{"compound": "tetragonal Hf3C2N", "space_group": "I4/mmm", "system": "V_C^0, 30-atom cell, chemical potentials of the pure elements", "method": "optB88-vdW", "remark": "doubtful: it includes the strain energy of another functional's geometry", "formation energy [eV]": 1.95}